(1 1 1)-oriented L12 LaSn3 surface [Pm-3m, No. 221], 5.5 Å film
functional: GGA-PBEsol
vacuum work function: 3.6 eV

Mo2SeS3 [Cm], sheet, 1 layer
functional: DFT-LDA
VBM depth below vacuum: 5.8 eV

(1 1 0)-oriented tetragonal BaO2 surface [I4/mmm, No. 139], 16.0 Å film
functional: r²SCAN
average nearest-neighbour interatomic distance: 1.889 Å
height difference between the highest and lowest nuclei in the film: 13.36 Å
shortest interatomic distance d_min: 1.492 Å

Se2 W1, 2D sheet
functional: PW91
calculated largest spacing between adjacent energy levels near the Fermi level: 1.687 eV
calculated E_LUMO − E_HOMO: 1.687 eV

CuBiOTe [P4/nmm]
functional: GGA-PBE
volume per atom: 20 Å³ per atom

orthorhombic Cl3 Cs2 I3 Pb1 Sn1 [Pmmm, No. 47]
functional: GGA-PBE
ΔEf: -1.3 eV per atom

monoclinic ordered NbAs0.5P0.5 [Pc, No. 7]
functional: GGA-PBE
calculated E_LUMO − E_HOMO: 0.000 eV

cubic Mn1 S1 [Fm-3m, No. 225], Cr_{Mn} center, 25% Cr
functional: GGA-PBEsol
remark: not the ground state
average DOS within approximately ±0.4 eV of the Fermi level: 0.645 states/eV per atom
spin polarisation near the Fermi level: -5.94 %
total spin magnetic moment of the cell: 16.11 μB
maximum local spin moment: 3.823 μB